First-principles data

When a surface Ga atom (bonded to 3 N, and to Cl of the adsorbate; 0.1 Å below the adsorbate-free surface's top heavy atom; Ga-N 1.89 to 1.99 Å, Ga-adsorbate Cl 2.25 Å; one of 2 alike) beside intact adsorbed TaCl5 on bare GaN(101̄0) surface (coverage 1.01 per nm²) is calculated with r²SCAN ΔSCF on r²SCAN+rVV10 geometries (remark: its lab check passed, but had no case like this; partly dissociated, with a bond stretched by over 18%; its calibration, in a metal, may not carry over), the EB(Ga 2p3/2) (adsorbate-free surface E_vac = 0, calibrated to one experimental line) is 1122.50 eV.